First-principles data

At the PET-OMat-S (machine-learned potential) level, rutile ruthenia ((001)-plane biaxial strain: -2.25%) (remark: without LO-TO splitting) shows a maximum zone-center phonon frequency (no LO-TO splitting) of 739 cm^-1. In experiments on unstrained RuO2 (rutile, P42/mnm), the highest zone-centre phonon is 716 cm⁻¹ (single crystal, B2g, highest of Raman-active modes only, Raman scattering). According to DFT (PBEsol), Cd5HgTe6 (P31m) has a lowest zone-center optical phonon frequency (negative if imaginary) of 24.81 cm^-1, a lattice thermal conductivity at 300 K, averaged over x, y and z of 2.182 W/mK, a phonon thermal conductivity along the c-axis at 300 K of 2.445 W/mK and a directionally averaged lattice thermal conductivity at 300 K without isotope scattering of 2.193 W/mK. According to HSE06 hybrid DFT, FrCsAt2 (P4/mmm) ((001)-plane biaxial strain: +0.8%) has a calculated smallest direct gap of 3.515 eV. According to DFT (PBEsol), Ba2Sr7CaMg2 (I4mm) has a B_0 of 14 GPa. According to DFT-LDA, Au2ZnCl4 (I-42m) has a formation energy from the elements of -0.50 eV per atom. At the r2SCAN+D4 level, Fr2LuInI6 (Fm-3m) shows a formation energy from the elements of -1.64 eV per atom. At the BLYP level, KMgBN2 (I-4m2) shows a lowest zone-center optical phonon frequency (negative if imaginary) of -200.9 cm^-1. According to r2SCAN meta-GGA, LiCa2PSe (P4/mmm) (-1.5% biaxial strain in the (001) plane) has an out-of-plane strain normal to (001) of 0.103 %. According to r2SCAN meta-GGA, Cs2HfCl2I4 (C2/m) has a V/N of 41.2 A^3/atom. At the PET-MAD-S 1.6 (machine-learned potential) level, KRhS2 (R-3m) (remark: without LO-TO splitting) shows a maximum zone-center phonon frequency (no LO-TO splitting) of 331 cm^-1. At the r2SCAN meta-GGA level, Fr2AgAsCl6 (Fm-3m) (remark: without LO-TO splitting) shows a maximum zone-center phonon frequency (no LO-TO splitting) of 258 cm^-1. At the r2SCAN+D3(BJ) level, YGa2AlN4 (Pmm2) shows a V/N of 12.4 A^3/atom.